Computed values

PBEsol on HSE06 geometries run on hafnium zirconate in Pc, #7, nearest-neighbor Ta_Hf–La_Hf pair, polar orthorhombic phase, Hf and Zr in alternate (001) planes, charge -1, spin 1/2, about C1 symmetry, nucleus: La with 8 O at 2.22 to 2.96 Å, part of the defect, 3.79 Å from the atom with the most spin finished: net unpaired spin inside the atomic Voronoi polyhedron = 0.010 electrons
HSE06 run on 4H-SiC in P63mc, Cl on C's site next to vanadium (V, which isn't a vacancy) on Si's site, 4H polytype, charge +2, spin 1, on the quasi-cubic site of C and the quasi-cubic site of Si, about C3v symmetry, nucleus: Si with 4 C at 1.85 to 1.93 Å, 2.68 Å from the atom with the most spin, mean of 3 alike finished: net unpaired spin inside the atomic Voronoi polyhedron = 0.016 electrons, net s-electron spin within the atom's projector augmented-wave sphere = 0.004 electrons, atomic d spin population ρd (PAW sphere) = 0.006 electrons
r2SCAN+rVV10 run on α-cristobalite SiO2(101) with 4.9 single silanols per nm², etch step (*CH2)Si(CH3)3 + HF(g) + H2O(g) → *CH3 + H2O(g) + SiF(CH3)3(g) (HF breaking the last Si-C back bond, with H2O as the proton's relay), 1.63 nm² cell finished: ΔZPE‡ (relative to the adsorbed state) = -0.03 eV, ΔZPE (separated reactants → TS) = 0.16 eV, ΔE_ZPE (coadsorption of both molecules, before reaction) = 0.19 eV, vibrational zero-point energy of the separated products relative to that of the separated reactants = 0.10 eV
binary-encounter-Bethe (BEB) theory on Hartree-Fock orbitals with an ωB97M-V threshold run on gaseous P(NH2)(OtBu)2, name: aminobis(tert-butoxy)phosphine (remark: not checked against measurements) finished: total ionization cross section at an incident electron energy of 10 eV = 0.322 Å², total ionization cross section at an incident electron energy of 12 eV = 0.771 Å², total ionization cross section at an incident electron energy of 15 eV = 2.68 Å², total ionization cross section at an incident electron energy of 20 eV = 8.58 Å², total ionization cross section at an incident electron energy of 30 eV = 18.1 Å², total ionization cross section at an incident electron energy of 50 eV = 26.6 Å²
HSE06 run on interstitial H near the interface of SiO2 on relaxed Si0.25Ge0.75(001), site in a-SiO2 at 5.7 Å from interface no. 2, bound to 1 O in the +1 state and to 1 Si in the -1 state (remark: one site in one model; its depth differs with its charge; this method missed its lab check; includes rebonding) finished: mass-weighted displacement ΔQ between charge states +1 and -1 = 7.4 amu^½ Å
PBE0-D3(BJ) on r2SCAN+rVV10 geometries run on a-SiBCN containing 8 at.% H (Si28B24N54C8H10 cell), one NO molecule, site of lowest insertion energy in one supercell, nearest atom of the unperturbed glass 2.7 Å from its center, tightest contact O–H 2.48 Å (remark: not checked against measurements; the glass is a bond-switching model; the search can miss sites where the gas takes an electron or reacts; for the intact gas, which may also react with the glass) finished: solution energy (relative to the free gas, negative if bound) = -0.31 eV
HSE06 on r2SCAN geometries run on Ga-Zn-O in the amorphous phase (Ga:Zn at. ratio 1:1), Zn atom (bonded to 4 O; 3.24 Å from the defect) at an O vacancy holding one H (charge -1; as H on metal; the missing O was bonded to 2 Ga and 2 Zn; nearest metals Ga at 1.1 Å, Ga at 1.7 Å, Zn at 2.3 Å, Zn at 2.4 Å and Zn at 3.5 Å) (remark: such values missed their lab check; a learned potential made the glass; metals trap two of the electrons) finished: QCC C_Q for Zn-67 = 37.7 MHz
DD-r2SCAN run on InGaZnO4 in P2/m, Li on Zn's site next to N on O's site, with its cations ordered, on the O site with 2 Ga + 2 Zn neighbours at a mean 2.03 Å, net spin 1 μB at charge +3 and 2 μB at charge +2, in a metastable form at charge +3 (remark: it has rearranged away from the named sites; one charge is never the lowest (negative U); from an extrapolated curve; such barriers missed their lab check, and real ones can be far lower) finished: height of the crossing point above the initial-state minimum in the configuration coordinate diagram, electron capture at q = +3 = 0.66 eV, nonradiative electron capture barrier in the Marcus approximation, charge state +3 before capture = 0.93 eV, nonradiative hole capture barrier in the Marcus approximation, charge state +2 before capture = 0.22 eV
r2SCAN+rVV10 run on GaN(10-10) with coadsorbed NH2 (one on each surface Ga) and H (one on each surface N), etch step *NH + HF(g) → F (held as an anion, near the surface but with no covalent bond to it) + *NH-H (HF splitting its H-F bond), lateral cell size: 0.99 nm² (remark: not checked against measurements; other bonds change too) finished: energy of the product state with respect to the non-interacting reactants = -1.18 eV
r2SCAN with semicore states run on amorphous In-Zn oxide (In:Zn = 2:1), O atom (bonded to 3 In and 1 Zn at 2.04 to 2.41 Å), defect-free, quenched sample 4 (remark: such values missed their lab check; a learned potential made the glass) finished: ¹⁷O quadrupole coupling C_Q (eQV_zz/h) = 4.32 MHz
r2SCAN run on interstitial H in amorphous In-La-O with an In/La atomic ratio of 5/1, 12 sampled electron trap sites, EF at the CBM (remark: a learned potential made the glass; not checked against measurements) finished: proportion of sites with equilibrium charge state +1 = 100 %
RPBE run on a 4-atom Sn cluster on W(110), with half a layer of O in threefold hollows (2×1), unreacted with the surface (remark: the same calculation in r2SCAN+rVV10 missed its lab check; a larger cell may hold a lower, longer shape; the flat form isn't level) finished: relative energy of the upright or heaped isomer with respect to the flat-lying isomer = 0.19 eV
RPBE//rev-vdW-DF2 run on the reaction Ru(dmpd)2* → Ru(dmpd)* + dmpd* on Ru(10-15) precovered with 5.9 NH per nm², 1.69 nm² cell, dmpd: 2,4-dimethylpentadienyl (remark: the layer rearranges into a higher form than its reference, and a lower one may exist; the search may have missed a lower arrangement of the layer; DFT didn't follow the whole path; the clean surface's value is doubtful; the top lies below the separated reactants or products) finished: ΔΔE_TS (covered − clean, each vs. gas phase) = 2.84 eV
r2SCAN run on amorphous In-Ga oxide (In:Ga = 1:1), In atom (with a share of the trapped electrons; neighbours O at 2.18, 2.22, 2.31, 2.40 and 2.51 Å; nearest metal Ga at 2.86 Å; 1.98 Å from the defect) at an O vacancy with one H 2.1 Å away (charge -1; as H on metal; the missing O was bonded to 2 In and 1 Ga; the metals nearest to the vacant site are Ga at 1.6 Å, In at 2.0 Å, In at 2.2 Å, In at 3.7 Å and Ga at 3.7 Å) (remark: a learned potential made the glass; it may ionize in a larger cell; metals trap two of the electrons, and in HSE06 such forms are almost never as stable as charge +1) finished: defect-induced increase in the s-electron population of the atom's sphere = 0.13
HSE06 on r2SCAN+rVV10 geometries run on Pca2₁ HfO2 with 12.5% Ce on the cation sites, εxx = εyy = 0% referred to the polar phase's (111) plane, this phase's own lowest-energy orientation, one SQS realization, Hf28Ce4O64 (remark: not checked against measurements) finished: highest occupied level relative to that of the polar Pca2_1 film, aligned at the anions = 0.00 eV, CBM position referenced to the CBM of the polar Pca21 film, using anion alignment = 0.00 eV
r2SCAN+rVV10 run on bare, distorted (100) surface of cubic TaN, C atom (bonded to 2 H, C and S) of intact adsorbed BuSH, at a coverage of 0.65/nm² (remark: the thin slab distorts; the surface is metastable, as it has a lower form) finished: interatomic distance between bonded C and H atoms = 1.09 angstrom, carbon–carbon bond length = 1.52 angstrom, interatomic distance between bonded C and S atoms = 1.83 angstrom, Δz above the uppermost heavy atom of the adsorbate-free surface = 2.6 angstrom